Computed values

reaction Al(Me-amd)(CH3)2* → Al(Me-amd)(CH3)* + CH3* on Ru(0001), Me-amd: N,N'-dimethylacetamidinate
functional: harmonic transition-state theory on RPBE//rev-vdW-DF2
log10 of the reverse rate coefficient in s⁻¹ per surface site at 300 °C, for unit coverages of the reacting species: 6.4
log10 of the reactive sticking probability at 300 °C: -9.7

BO_ads → B_ads + O_ads on tetragonal-phase MoSi₂(112), Si-terminated
functional: harmonic transition-state theory on r²SCAN+rVV10//rev-vdW-DF2
remark: the same calculation in rev-vdW-DF2 missed its lab check on barriers; the surface itself rearranges; an adsorbed atom has sunk below the surface; a lower path, on which other bonds change too, may exist
log10 of the reverse rate coefficient in s⁻¹ per surface site at 300 °C, for unit coverages of the reacting species: -0.4